DFT results

1. CuAl2 in I4/mcm, P trapped at a vacancy of Al, P next to 2 Cu and 4 Al, including the vacancy's formation, P taken from PH3 with release of H2, removed Al referred to the pure element: PBEsol on rescaled r2SCAN geometries (remark: not checked against measurements) solution energy (without zero-point energy) 0.41 eV, solution energy (with zero-point energy from r2SCAN) 0.23 eV
2. a-InGaZnO₄ with OH coverage of 6.9 nm⁻², surface Zn atom (bonded to 3 O, and to F of the adsorbate; 1.4 Å below the adsorbate-free surface's top heavy atom) beside reacted NF3 (split into FNO (with O from the slab, with no bond to the surface), F (on Ga and Zn) and F (on Ga)), θ = 0.86 nm⁻²: r2SCAN ΔSCF on r2SCAN+rVV10 geometries (remark: its lab check passed, but had no case like this; one small patch, and a learned potential made the glass; the surface is metastable, as it has a lower form; its calibration, in a metal, may not carry over; other products may be lower) core-level Zn 2p3/2 binding energy (from the vacuum level of the adsorbate-free surface, calibrated to one measured line) 1026.61 eV
3. amorphous 2:2:1 indium-gallium-zinc oxide, O atom (bonded to 1 In and 2 Ga at 1.80 to 2.14 Å), pristine, quenched model 6: HSE06 on r2SCAN geometries (remark: such values missed their lab check; a learned potential made the glass) quadrupole coupling C_Q of ¹⁷O 5.44 MHz
4. isolated slab with 8 metal-atom layers built from bulk ferroelectric Pca21 ZrO₂ in the (101) orientation, polar axis along c, 1×2 cell, F⁻ adsorption on the positive face and F-for-O substitution on the negative face, 1 of each per 74 Å² cell: r2SCAN+rVV10 (remark: not checked against measurements) mean cation Bader charge in cation layer 1 (counted from the polarization's positive face) 2.64 e, mean cation Bader charge in cation layer 2 (counted from the polarization's positive face) 2.66 e, mean cation Bader charge in cation layer 3 (counted from the polarization's positive face) 2.68 e, mean cation Bader charge in cation layer 4 (counted from the polarization's positive face) 2.68 e, mean cation Bader charge in cation layer 5 (counted from the polarization's positive face) 2.68 e, mean cation Bader charge in cation layer 6 (counted from the polarization's positive face) 2.69 e